1. orthorhombic CsO3Cl (100) surface (space group Pmn2_1), 9.8 Å thin film: HSE06@PBE calculated band gap 6.50 eV
2. orthorhombic ordered Hf0.75Zr0.25O2 (space group Amm2), neutral Zr(i), pure-element reservoirs, 24-atom supercell: SevenNet-l3i5 (machine-learned potential) defect formation energy 4.59 eV
3. 4H-ZnS (11-20) surface, 3.8 Å thin film: DFT-LDA electron affinity 3.16 eV; vs measured: ZnS (zincblende, F-43m): electron affinity = 3.9 eV
4. rock-salt LuBi (space group Fm-3m): GGA-PBE volume 30.2 Å³/atom
5. Zr3GeO8 (space group I-42m), Ta substituting for Zr (4-fold site), 1 in 6: GGA-PBEsol net spin moment of the cell 0.969 μB, largest spin moment on one atom 0.505 μB
6. hexagonal ordered W0.5Mo0.5Te2 (space group P-6m2), Bi(Te) (next to 3 Mo), dopant: Bi, 6.25%: DFT-LDA calculated widest gap near the Fermi level 0.677 eV, calculated gap between filled and empty levels 0.000 eV
7. wurtzite CdO, neutral Cd(i), cadmium-rich, 36 atoms/cell: PBE+D3 (remark: doubtful: it includes the strain energy of another functional's geometry) defect formation energy 1.69 eV
8. tetragonal ordered AlAs0.5P0.5 (space group P-4m2): B3LYP calculated band gap 2.62 eV
9. cubic Ta4InTe4Se4 (001) surface (space group F-43m), 11.0 Å thin film: PET-OMAD-S (machine-learned potential) surface energy 0.32 J/m2
10. full-Heusler MnCo2Si: PW91 density of states within about 0.2 eV of the Fermi level 0.302 states/eV per atom, mean Fermi velocity 5.161 10⁵ m/s, spin polarisation near the Fermi level 99.20 %, largest spin moment on one atom 2.900 μB; vs measured: ordered moment = 3.6 μB (L21, for Mn)
11. rutile-type ZrO2 (space group P42/mnm), neutral O vacancy, 24-atom cell: GGA-PBEsol mean outward shift of the defect site's first shell of neighbours 0.009 Å, largest shift of a host atom 0.053 Å
12. monoclinic ordered Cd0.5Zn0.5Cl2 (space group C2/m): HSE06@PBE calculated smallest direct gap 5.142 eV